Computed values

crystal; symmetry; case; functional; remark; result; experiment
IrO4Pt; P-3m1; under biaxial strain of -0.8% in the (0001) plane; r2SCAN+rVV10; -; mean atomic volume 11.4 Å3/atom; -
tausonite (strontium titanate); -; under biaxial strain of +4.5% in the (001) plane; HSE06; -; calculated VBM–CBM gap 3.13 eV; unstrained SrTiO3 (cubic perovskite, Pm-3m): band gap 3.2 eV
NaLiCl2; P4/mmm; -; GGA-PBEsol; -; me* 0.42 m₀; -
Al4CdMgO8; F-43m; under biaxial strain of +3% in the (001) plane; SevenNet-0 (machine-learned potential); -; "strain energy per atom 9.555 meV atom⁻¹; mean in-plane stress (negative in compression) 4.940 GPa"; -
CdI4Pb; P3m1; -; r2SCAN+rVV10; -; E_f -0.98 eV/atom; -
Ga2IrMn; P4/mmm; -0.5% [100] uniaxial strain; PET-OMat-S (machine-learned potential); -; mean atomic volume 14.1 Å3/atom; -
O10Ta3V; Pm; under biaxial strain of +1.6% in the (001) plane; GGA-PBE; doubtful; me* 3.15 m₀; -
Cs2Y2S3O; Pm; -; r²SCAN; -; E_f -2.30 eV/atom; -
Ba2O6TiZr; P4mm; -; r²SCAN; doubtful; mean atomic volume 13.8 Å3/atom; -
SnReTe4; P-6m2; -; LDA; -; DOS near EF (about ±0.2 eV) 0.700 states/eV per atom; -
rock-salt hafnium carbide; Fm-3m; -; r²SCAN; -; E_f -1.14 eV/atom; formation enthalpy -230.1 kJ/mol (298 K)
yttrium nitride; F-43m; -; HSE06; -; calculated VBM–CBM gap 3.05 eV; YN (Fm-3m): band gap 1.5 eV